Computed values

Sb substituting for Si at the coincidence interface of tetragonal WSi2(110) with Si-terminated 3C-SiC(111), most stable site, one solute atom per 0.71 nm², matched at 4:9 surface cells, rotated by 0.2°, SiC strained by -1.7% and -2.5%
functional: r2SCAN meta-GGA
remark: an idealized interface, with no sites tried inside the SiC
minimum Sb-Si distance from the solute: 2.47 angstrom
minimum Sb-W distance from the solute: 2.69 angstrom
minimum Sb-C distance from the solute: 3.38 angstrom
q_Bader of the Sb solute: -0.23 e
magnetic moment of the Sb solute (Hirshfeld): 0.00 μ_B
V_Vor(Sb solute): 16.6 Å3